Calculated properties

Calculations on a stepped Rh(100) surface with a single Bi adatom at a close-packed step with transition-state theory on PBEsol (remark: the same calculation in r2SCAN+rVV10 missed its lab check on barriers) yield an edge-diffusion jump rate per path along the base of the step at 25 °C of 6600 s⁻¹, an edge-diffusion jump rate per path along the base of the step at 100 °C of 340000 s⁻¹, an edge-diffusion jump rate per path along the base of the step at 250 °C of 3e+07 s⁻¹ and an edge-diffusion jump rate per path along the base of the step at 400 °C of 3.7e+08 s⁻¹.

Calculations on polar orthorhombic (Pca21) ZrO2 with Ti on 12.5% of the cation sites ((001) film at 0% biaxial strain, one quasi-random Zr28Ti4O64 cell, uniform polarization reversal with the polar and spacer layers swapping roles) with r²SCAN+rVV10 (remark: not checked against measurements) yield a polarization reversal barrier of 29.5 meV per formula unit, an end-point energy difference of the switching path (final minus initial) at fixed dopant arrangement of -0.4 meV per formula unit and a Ps along c (ΔP/2) of 49.5 μC/cm².

Calculations on Hf₀.₅Zr₀.₅O₂ in the tetragonal P42/nmc phase (epitaxially strained to the (101) plane of the polar phase at -3% biaxial strain, in its own lowest-energy orientation, single Hf₁₆Zr₁₆O₆₄ SQS) with r²SCAN+rVV10 yield a Q_Bader(O), mean of -1.35 e.

Calculations on Al- and H-doped o-HfO₂ (Pca2₁), Al on 3.12% of cation sites and H on 1.56% of anion sites (no applied stress, one SQS realization with cell contents Hf₃₁AlO₆₃H) with LDA yield a tr(ε^S)/3 (static, relative) of 21.1, an εaa(0) at fixed strain, a being the long axis of 18.7, a static dielectric constant along b at fixed strain of 23.3 and an εcc(0) at fixed strain, c being the polar axis of 21.2.